DFT results

- TiNi2Si6 (P-3m1, #164), Hf_Ti center, 1 of 4 replaced: DFT-HSE06 substitution energy 0.1 eV
- Hf3PtSe8 (C2/m, #12), neutral H_i center, supercell of 36 atoms: DFT-PBEsol calculated HOMO-LUMO gap 0.000 eV
- Sr5Nb4O15 (P-3m1): DFT-PBEsol E_form -3.1 eV per atom
- AgCuO2(001) (P2_1/c, #14), film thickness 7.2 Å: DFT-r2SCAN WF 5.5 eV
- stannite Cu2ZnGeSe4 (I-42m), Ti substituting for Ge, 1 in 4: SOGGA11-X calculated largest energy gap near the Fermi level 2.959 eV, calculated HOMO-LUMO gap 2.959 eV [expt.: undoped Cu2ZnGeSe4 (tetragonal): band gap = 1.63 eV]
- Ga3AlN2P2 (R3m, #160): DFT-r2SCAN E_form -0.4 eV per atom
- RbKAg2Te2 (P-3m1, #164), Mn_Ag center, 1 of 8 replaced: PBEsol+DMFT max. long-lived d moment (PM state) 3.941 Bohr magnetons, largest instantaneous d-shell magnetic moment 3.972 Bohr magnetons
- TaNb2Si2(100) (P4/mbm, #127), film thickness 13.4 Å: MS-B86bl WF 4.1 eV
- Cs2KRbTe4Se2 (Cm, #8): DFT-HSE06 volume per atom 43 Å3/atom
- Ag10In3SnSb2 (Pm, #6), neutral v_In center (next to 12 Ag), supercell of 32 atoms: DFT-HSE06 (remark: doubtful: a label or description may not fit the structure that was computed) D(E) averaged from about 0.4 eV below to about 0.4 eV above EF 0.266 states/eV per atom
- Ta2CN (P-6m2, #187): DFT-r2SCAN a 2.990 Å, lattice constant c 11.48 Å
- Ni2AuIn2 (P4/mbm, #127): DFT-HSE06 (remark: doubtful: it includes the strain energy of another functional's geometry) E_form -0.2 eV per atom